Calculated properties

According to r2SCAN+rVV10, polar orthorhombic (Pca21) Hf0.5Zr0.5O2 with Ho on 12.5% of the cation sites and compensating vacancies on 3.12% of the O sites (stress-free, one quasi-random Hf14Zr14Ho4O62 cell, uniform polarization reversal through the tetragonal structure) (remark: not checked against measurements; the reversed state isn't stable) has an activation energy to reach the tetragonal phase of 19.7 meV per formula unit.